With SevenNet-0 (machine-learned potential), we obtain for tetragonal Cu3NbV2 [P4/mmm] an elastic constant C44 of 98.57 GPa, a Hill-averaged Poisson ratio of 0.375, a longitudinal wave speed cL in a polycrystal of 4.936 km/s, a polycrystalline shear wave velocity of 2.209 km/s and a θD from elastic constants of 310.9 K.
Calculations on tetragonal Au5MgP [P4/mmm] with SevenNet-l3i5 (machine-learned potential) yield an elastic constant C44 of 8.19 GPa, a Hill-averaged Poisson ratio of 0.444, a longitudinal wave speed cL in a polycrystal of 2.991 km/s, a polycrystalline shear wave velocity of 0.949 km/s and a θD from elastic constants of 122.1 K.
Calculations on Sc2Y2GaN5 [R-3m] (on the lattice of Sc2In2GaN5) with PET-OMat-S (machine-learned potential) yield an elastic constant C44 of 110.7 GPa, a Hill-averaged Poisson ratio of 0.279, a longitudinal wave speed cL in a polycrystal of 7.965 km/s, a polycrystalline shear wave velocity of 4.412 km/s and a θD from elastic constants of 643.2 K.
With PET-OMat-S (machine-learned potential), we obtain for hexagonal Hg3Ta [P-6m2] (fixed TaAu3 cell) an elastic constant C44 of 61.72 GPa, a Hill-averaged Poisson ratio of 0.393, a longitudinal wave speed cL in a polycrystal of 3.825 km/s, a polycrystalline shear wave velocity of 1.609 km/s and a θD from elastic constants of 206.4 K.
With DFT-LDA, we obtain for BaCaF2 [R-3m] an elastic constant C44 of 21.39 GPa, a Hill-averaged Poisson ratio of 0.342, a longitudinal wave speed cL in a polycrystal of 4.776 km/s, a polycrystalline shear wave velocity of 2.340 km/s and a θD from elastic constants of 271.1 K.
Calculations on trigonal Hf6SiAs2 [P3] with MACE-MPA-0 (machine-learned potential) yield an elastic constant C44 of 100.4 GPa, a Hill-averaged Poisson ratio of 0.297, a longitudinal wave speed cL in a polycrystal of 4.523 km/s, a polycrystalline shear wave velocity of 2.432 km/s and a θD from elastic constants of 303.8 K.
With SevenNet-l3i5 (machine-learned potential), we obtain for tetragonal Hf2LaMg3 [P4/mmm] an elastic constant C44 of 30.57 GPa, a Hill-averaged Poisson ratio of 0.351, a longitudinal wave speed cL in a polycrystal of 3.642 km/s, a polycrystalline shear wave velocity of 1.747 km/s and a θD from elastic constants of 202.0 K.
With PET-OMat-S (machine-learned potential), we obtain for tetragonal Al2InVCa2S8 [P-42m] an elastic constant C44 of 10.71 GPa, a Hill-averaged Poisson ratio of 0.305, a longitudinal wave speed cL in a polycrystal of 4.504 km/s, a polycrystalline shear wave velocity of 2.387 km/s and a θD from elastic constants of 277.5 K.
With SevenNet-0 (machine-learned potential), we obtain for hexagonal AlW2C [P6_3/mmc] an elastic constant C44 of 33.55 GPa, a Hill-averaged Poisson ratio of 0.392, a longitudinal wave speed cL in a polycrystal of 4.532 km/s, a polycrystalline shear wave velocity of 1.908 km/s and a θD from elastic constants of 270.3 K.
With PET-OMat-S (machine-learned potential), we obtain for tetragonal Al2ZnSe2S2 [P-4] an elastic constant C44 of 36.42 GPa, a Hill-averaged Poisson ratio of 0.234, a longitudinal wave speed cL in a polycrystal of 4.678 km/s, a polycrystalline shear wave velocity of 2.757 km/s and a θD from elastic constants of 319.5 K.
Calculations on Ba2OsN2 [I4/mmm] with DFT (PBEsol) yield an elastic constant C44 of 16.92 GPa, a Hill-averaged Poisson ratio of 0.323, a longitudinal wave speed cL in a polycrystal of 3.678 km/s, a polycrystalline shear wave velocity of 1.882 km/s and a θD from elastic constants of 223.9 K.
With PET-OMat-S (machine-learned potential), we obtain for SiGe [P63mc] an elastic constant C44 of 47.77 GPa, a Hill-averaged Poisson ratio of 0.204, an empirically estimated Vickers hardness of 8.110 GPa, a longitudinal wave speed cL in a polycrystal of 6.159 km/s, a polycrystalline shear wave velocity of 3.755 km/s and a θD from elastic constants of 441.0 K.
With MACE-MPA-0 (machine-learned potential), we obtain for tetragonal Ta7CaO9 [P4/mmm] (fixed BaTa7O9 cell) an elastic constant C44 of 57.69 GPa, a Hill-averaged Poisson ratio of 0.330, a longitudinal wave speed cL in a polycrystal of 5.071 km/s, a polycrystalline shear wave velocity of 2.553 km/s and a θD from elastic constants of 360.5 K.
Calculations on Zr2MnFeIr2Al2 [P-4m2] with DFT (PBEsol) yield an elastic constant C44 of 101.2 GPa, a Hill-averaged Poisson ratio of 0.302, a longitudinal wave speed cL in a polycrystal of 5.587 km/s, a polycrystalline shear wave velocity of 2.978 km/s and a θD from elastic constants of 404.9 K.
With PET-OMat-S (machine-learned potential), we obtain for Sc5As4S [I4/mmm] an elastic constant C44 of 39.63 GPa, a Hill-averaged Poisson ratio of 0.245, a longitudinal wave speed cL in a polycrystal of 5.857 km/s, a polycrystalline shear wave velocity of 3.405 km/s and a θD from elastic constants of 413.5 K.
Calculations on tetragonal Ag8Ge [I4/mmm] with PET-MAD-S 1.6 (machine-learned potential) yield an elastic constant C44 of 34.61 GPa, a Hill-averaged Poisson ratio of 0.380, a longitudinal wave speed cL in a polycrystal of 3.449 km/s, a polycrystalline shear wave velocity of 1.517 km/s and a θD from elastic constants of 196.5 K.